Crystal  Space group  Functional  Remark  Formation energy referenced to the P4̄2m phases of AgIn₅S₄Se₄ and AgGa₅S₄Se₄ [meV per atom]
Ga₄InAgS₄Se₄  No. 111  PBEsol+D3  doubtful: it includes the strain energy of another functional's geometry  3.550